{"compound": "α-cristobalite SiO2(101) with 4.9 single silanols per nm²", "system": "reaction O-Cr(acac)2* + H2O → O-Cr(OH)(acac)* + Hacac (co-reactant's ligand exchange; following O-H* + Cr(acac)3 → O-Cr(acac)2* + Hacac; the grafted Cr is bonded to one O and one OH of the surface), 1.63 nm² cell", "method": "ωB97M-V//r2SCAN+rVV10", "remark": "not checked against measurements", "adsorption energy before reaction (negative if bound) [eV]": -0.80, "reaction energy from separated reactants to separated products [eV]": 2.22, "reaction energy from separated reactants to separated products, best site found [eV]": 1.61, "E_rxn with the gaseous product still adsorbed, relative to the separated reactants [eV]": 0.30, "E_des (product) [eV]": 1.92}